First-principles data

[DFT (r2SCAN)] Mn2MoWPt2Ni2 (Fmmm) (remark: doubtful: it includes the strain energy of another functional's geometry): formation energy = -0.11 eV per atom
[DFT (r2SCAN)] tetragonal Fe3S (I-4, tetragonal) (remark: doubtful: it includes the strain energy of another functional's geometry): formation energy = 0.01 eV per atom